Computed values

[PBEsol ΔSCF on r2SCAN+rVV10 geometries] bare m-HfO₂(1̄11) surface, Br atom (bonded to 2 Hf of the surface) of reacted Br2 (split into Br (on Hf) and Br (on O)), coverage 0.76 per nm² (remark: not checked against measurements; other products may be lower): Br 3d5/2 binding energy shift relative to Br bonded to Br in gas-phase Br₂ = -3.69 eV
[optB88-vdW//rev-vdW-DF2] CH₃NCH on θ-CuAl₂(101), Al/Cu termination (remark: the same calculation in rev-vdW-DF2 missed its lab check): formation energy referenced to gas-phase CH₄, NH₃ and H₂ = 1.98 eV
[optB88-vdW//rev-vdW-DF2] reaction Ru(Me-amd)2(CO)2* → Ru(Me-amd)(CO)2* + Me-amd* on Ru(10-15) precovered with 5.9 CO per nm², 1.69 nm² cell, Me-amd: N,N'-dimethylacetamidinate (remark: the same calculation in rev-vdW-DF2 missed its lab check on clean surfaces' barriers; any barrier to entering the layer is left out): TS energy vs. gas-phase reactant = -4.77 eV
[r2SCAN+rVV10] polar Pca2₁ Hf₀.₂₅Zr₀.₇₅O₂ containing Gd on 6.25% of cation sites together with compensating O-site vacancies on 1.56% of O sites, stress-free, one quasi-random Zr23Hf7Gd2O63 cell, uniform polarization reversal with the polar and spacer layers swapping roles: mean anion shift relative to the cation sublattice = 0.528 Å, mean effective charge of an anion over its switching displacement = -1.96 e
[HSE06] MgO (Fm-3m), Ti on Mg's site next to a vacancy of O, charge +1, spin 1/2, about C2v symmetry, nucleus: Mg with 5 O at 2.06 to 2.10 Å, 4.23 Å from the atom with the most spin (remark: the isotropic part lacks core polarization): isotropic part of the ²⁵Mg hyperfine tensor = 3.12 MHz, axial component b of the ²⁵Mg hyperfine tensor (A_∥ = A_iso + 2b) = 0.17 MHz
[r2SCAN] H_i defect in amorphous In-Sn-Zn oxide, cation ratio In:Sn:Zn = 3:1:2, mean over O sites bonded to 3 In + 1 Zn (remark: a learned potential made the glass; not checked against measurements): energy relative to the average O site, charge +1 = 0.11 eV
[r2SCAN] amorphous Ga₂O₃ (a-Ga₂O₃), O atom (bonded to 3 Ga; 2.64 Å from the defect) at an O vacancy (charge 0; the missing O was bonded to 3 Ga; nearest metals Ga at 1.6 Å, Ga at 1.6 Å, Ga at 2.7 Å, Ga at 3.1 Å and Ga at 3.6 Å) (remark: not checked against measurements; a learned potential made the glass; with the core hole its sign may differ): O 1s binding energy shift without final-state effects, relative to the O average in the defect-free film = 0.28 eV, change in the atom's initial-state O 1s binding energy on introducing the defect = 0.22 eV
[r2SCAN+rVV10] tetragonal (P42/nmc) ZrO2 with Al on 12.5% of the cation sites and compensating vacancies on 3.12% of the O sites, clamped to the polar phase's (001) plane at -2% biaxial strain, in its own lowest orientation, one quasi-random Zr28Al4O62 cell (remark: the tetragonal cell is distorted, and is tetragonal only on average): average Bader charge per Al atom = 2.58 e, average Bader charge per Zr atom = 2.68 e, average Bader charge per O atom = -1.38 e
[r2SCAN] In-Ga-Zn oxide (amorphous, 1:1:2 metal atomic ratio), O atom (bonded to 2 In, 1 Ga and 1 Zn; 2.92 Å from the defect) at an O vacancy (charge +2; the missing O was bonded to 1 In, 1 Ga and 1 Zn; nearest metals In at 2.2 Å, Ga at 2.3 Å, Zn at 2.4 Å, Zn at 3.2 Å and Zn at 3.3 Å) (remark: not checked against measurements; a learned potential made the glass; without the cell's charged background, about 0.2 eV higher per unit of positive charge; with the core hole its sign may differ): O 1s binding energy shift without final-state effects, relative to the O average in the defect-free film = 0.63 eV, change in the atom's initial-state O 1s binding energy on introducing the defect = 0.37 eV
[ωB97M-V/SMD//B3LYP-D4] the aqueous cleavage of the Ti-O bond of Ti(OH)3-OTi(OH)3 (a cluster model of TiO2) by HBr, 3 further explicit waters, etchant at 1 mol/L, its parts already together, a path on which the metal first binds the new group (remark: this method missed its lab check; rough, as its top isn't a saddle; the metal has fewer neighbors than in many solids, so may react far more easily than its film; the metal may hold too few waters; ωB97M-V's barriers on metals are below measured ones; forms with a further bridge, which can be much lower, were left out): gas-phase electronic contribution to the activation free energy at 25 °C = 17.6 kJ/mol, continuum solvation contribution to ΔG‡ at 25 °C = 30.5 kJ/mol, zero-point vibrational energy (ZPVE) contribution to the Gibbs energy of activation at 25 °C = 1.1 kJ/mol, thermal enthalpy part of the Gibbs energy barrier at 25 °C = -3.1 kJ/mol, entropic barrier −TΔS‡ at 25 °C = 6.6 kJ/mol
[RPBE//r2SCAN+rVV10] clean Cr₂O₃(011̄2), reaction Cr* + CH3COOH(g) → Cr(CH3COO)* + H* (on O) at a top Cr atom (originally bonded to 5 O), 1.32 nm² cell (remark: not checked against measurements): ligand-uptake reaction energy = -1.27 eV
[LAK on r2SCAN geometries] a-InZnO (In:Zn = 1:5), O atom (bonded to 4 Zn; 3.14 Å from the defect) at an O vacancy holding two H (charge 0; as two H on metals; the missing O was bonded to 4 Zn; nearest metals Zn at 1.9 Å, Zn at 1.9 Å, Zn at 2.3 Å, Zn at 2.4 Å and Zn at 3.1 Å) (remark: such values missed their lab check; a learned potential made the glass; the sign means little, as η is near 1): NQCC C_Q for ¹⁷O = 2.61 MHz
[rev-vdW-DF2//r2SCAN+rVV10] 3C-SiC(001)-2×1 with H on all other surface sites, reaction SiH3* → SiH3(g) (desorption of a radical) at a surface Si atom, a neighbouring Si bears H, 1.52 nm² cell (remark: not checked against measurements): calculated desorption energy = 3.00 eV
[PBEsol] diffusion of the pair of substitutional Mn and a vacancy on Si sites along the (131) twin boundary in C54 TiSi2, with a the shortest axis and c the longest (remark: not checked against measurements): E_seg relative to the same defect in bulk TiSi₂ (negative = bound) = -1.86 eV
[HSE06 on r2SCAN geometries] amorphous Ga-Zn oxide (Ga:Zn = 1:2), O atom (bonded to 1 Ga and 2 Zn; 2.79 Å from the defect) at an O vacancy (charge +2; the missing O was bonded to 1 Ga and 3 Zn; nearest metals Zn at 2.1 Å, Ga at 2.3 Å, Zn at 2.5 Å, Zn at 2.7 Å and Zn at 2.9 Å) (remark: such values missed their lab check; a learned potential made the glass; includes a lasting rearrangement of the glass): NQCC C_Q for ¹⁷O = 5.23 MHz
[LAK on r2SCAN geometries] Te-substituted Si₃Ge (P-4m2, 1.04% of Si atoms replaced, dopant density 3.8×10²⁰ cm⁻³), ordered alloy, periodic array of neutral dopants, site beside 2 Si and 2 Ge, at the undoped r2SCAN lattice, site symmetry mm2, no spin-orbit coupling (remark: not checked against measurements; another form is close in energy, and other methods may prefer it; its carriers are neither clearly free nor bound): VBM shift upon doping, with host-core alignment = -0.040 eV, VBM spectral weight = 99 %, fraction of the valence band edge state on tellurium = 1.1 %, energy shift of the bottom of the conduction band on doping, with the cores of the host atoms lined up = -0.067 eV, unfolded spectral weight of the conduction band minimum = 97 %, Te share of the CB edge = 3.5 %